Simulation summary

According to r2SCAN+rVV10, RbPbCl3 (No. 65) has a formation enthalpy of -1.73 eV atom⁻¹.
According to DFT (r2SCAN), FeIr (P-6m2) has a cell volume per atom of 13.2 Å^3/atom.
At the hybrid DFT (HSE06) level, VReCl6 (No. 162) shows a magnetic moment of 0.00 μ_B/atom.
At the DFT-PBEsol level, Cu(OH)Cl (No. 4) shows a W (frontier d band) of 1.40 eV, a largest hopping integral in the frontier d bands of 0.195 eV, a dimensionality of the network of ions linked by large transfer integrals of 1 and a spread of the on-site energies of the frontier d orbitals of 0.56 eV.
At the DFT (r2SCAN) level, LiMn6Ge4Si2 (No. 191) shows a calculated band gap of 0.00 eV.
At the hybrid DFT (HSE06) level, cubic KSbF6 shows a calculated band gap of 7.79 eV.
At the r2SCAN+rVV10 level, LiYCdTe3 (R3m) shows a magnetic moment of 0.00 μ_B/atom.
According to the RPA on the volume (on PBEsol's orbitals), CeMgF6 (No. 225) has a volume in the random-phase approximation of 17.80 Å^3/atom.
At the DFT (r2SCAN) level, Mg7Fe3O10 (P-3m1) shows a cell volume per atom of 9.7 Å^3/atom.
At the G0W0 from HSE06 level, BaCrF6 (C2/m) shows a smallest same-spin direct gap from G0W0 on top of HSE06 of 4.40 eV, an energy separation between spin-up and spin-down conduction band minima from one-shot GW on HSE06 of 1.30 eV, a G0W0 quasiparticle band gap with an HSE06 starting point of 4.40 eV and a VBM spin splitting (G0W0, HSE06 starting point) of 1.41 eV.
According to r2SCAN+rVV10, K3Ca2Y3Se8 (No. 6) has a magnetic moment of 0.00 μ_B/atom.
According to DFT-PBEsol, Cs3TiS4 (No. 25) has a formation enthalpy of -1.31 eV atom⁻¹.
According to DFT (r2SCAN), ScCoNi4 (No. 216) has a magnetic moment of 0.55 μ_B/atom.
At the hybrid DFT (HSE06) level, AgHgOBr (P21/c) shows a calculated lowest direct bandgap of 2.00 eV.
At the DFT (r2SCAN) level, Li5Fe3S6 (No. 8) shows a magnetic moment of 0.00 μ_B/atom.
At the DFT-PBE level, AuCu3-type PuPt3 shows a largest atomic magnetic moment of 4.42 Bohr magnetons, a net magnetization of 0.71 T, a spin polarization ratio at the Fermi energy (absolute value) of 92 % and a FM stabilisation energy against the most favourable competing order of 5 meV per magnetic atom.